Calculated properties

ScZr3Ru4Te4 (P-43m, #215) | r2SCAN | shear modulus μ: 54 GPa | tensile modulus: 144 GPa
ordered Cu2Te2.5S0.5 (Pmmn, #59) | r2SCAN | shear modulus μ: 14 GPa | tensile modulus: 40 GPa
YIrZn (Pnma, #62) | r2SCAN | shear modulus μ: 37 GPa | tensile modulus: 101 GPa
AsO2 (P2_1, #4) | r2SCAN+rVV10 | shear modulus μ: 19 GPa | tensile modulus: 47 GPa
Sc5Sb4Se (Immm) | r2SCAN | shear modulus μ: 45 GPa | tensile modulus: 111 GPa
GaAl4P5 (Cmc21) | r2SCAN | shear modulus μ: 51 GPa | tensile modulus: 129 GPa
ScSbO3 (P-31c) | r2SCAN | shear modulus μ: 20 GPa | tensile modulus: 49 GPa
Tl2OsO5 (P63/m) | r2SCAN | shear modulus μ: 11 GPa | tensile modulus: 29 GPa
WTeO5 (P2_1, #4) | r2SCAN+rVV10 | shear modulus μ: 27 GPa | tensile modulus: 65 GPa
NaAgNi2V2O8 (P21/m) | r2SCAN+rVV10 | shear modulus μ: 44 GPa | tensile modulus: 119 GPa
Ti4Ru3 (R-3, #148) | r2SCAN | shear modulus μ: 99 GPa | tensile modulus: 257 GPa
BaLa2O4 (R-3m, #166) | r2SCAN+rVV10 | shear modulus μ: 35 GPa | tensile modulus: 96 GPa
MgCdZn2S4 (I-4, #82) | r2SCAN | shear modulus μ: 26 GPa | tensile modulus: 69 GPa
HfNb4Si2Sb (I4/mcm) | r2SCAN | shear modulus μ: 113 GPa | tensile modulus: 280 GPa
K2Pd3Ge3 (P4/nmm, #129) | r2SCAN+rVV10 | shear modulus μ: 18 GPa | tensile modulus: 48 GPa
Y3Bi5O12 (I2_13, #199) | r2SCAN+U | shear modulus μ: 36 GPa | tensile modulus: 92 GPa